According to LDA, P on the S site (PS) in Co3S4 [Fd-3m] (x_P = 12.5%) has a D(E) averaged from about 0.4 eV below to about 0.4 eV above E_F of 0.662 states/eV per atom.
According to PBEsol, a neutral O vacancy in Al2O3 [R-3] (40-atom cell) has a mean radial shift ⟨Δr⟩ of the defect's first neighbours (negative if inward) of -0.032 Å and a maximum host-atom displacement of 0.160 Å.
At the PBEsol+D3(BJ) level, a neutral Mg vacancy defect (VMg) (site 1 of 2) in Mg2GeSiN4 [P21] (32-atom supercell, elemental reference states) (remark: doubtful: it includes the strain energy of another functional's geometry) shows a defect formation enthalpy ΔH_f of 7.0 eV.
At the PBEsol level, the (100) surface of Cd2Hg3Se2Te3 [Imm2] (4.5 Å film) shows an electron affinity χ of 3.8 eV.
According to PBE, NiAs2 [Fm-3m] has a D(E) averaged from about 0.2 eV below to about 0.2 eV above E_F of 0.322 states/eV per atom, a Hill shear modulus of 28.88 GPa, a Hill-averaged Young's modulus of 79.84 GPa, an elastic stiffness constant C11 of 166.6 GPa, an elastic stiffness constant C12 of 85.97 GPa and an elastic stiffness constant C44 of 23.04 GPa.
At the LDA level, a 2D sheet of Sb2STe2 [R3m] (1-layer slab) shows a computed minimum direct band gap of 0.853 eV.
At the PBEsol level, the (001) surface of TiGeO4 [P21/c] (4.9 Å film) shows a γ_surf of 1.0 J/m².
At the PET-OMat-S (machine-learned potential) level, Hf2Sn2Te3SSe4 [P1] shows a V/N of 37 Å³/atom.
At the r2SCAN level, SnTi2HfO8 [Imm2] shows a m_h* (harmonic average over directions) of 1.889 m0 and an enthalpy of mixing ΔH_mix from the Immm end members HfTi3O8 and HfSn3O8 of 16.02 meV atom⁻¹.
According to PBEsol, Zn substituting for Ge (site 2 of 2) in CaGe2 [P63mc] (1 in 16) has a D(E) averaged from about 0.4 eV below to about 0.4 eV above E_F of 0.137 states/eV per atom.
At the PBEsol level, a neutral Ba vacancy defect (VBa) (site 1 of 2) in Ru2CaBa3O9 [P-3m1] (30-atom supercell) shows a mean radial shift ⟨Δr⟩ of the defect's first neighbours (negative if inward) of 0.035 Å and a maximum host-atom displacement of 0.151 Å.
At the PBEsol level, Pd3Pt2NiSi3 [Amm2] shows a D(E) averaged from about 0.4 eV below to about 0.4 eV above E_F of 0.224 states/eV per atom and an enthalpy of mixing ΔH_mix from the Amm2 end members PtPdSi and NiPdSi of -27.83 meV atom⁻¹.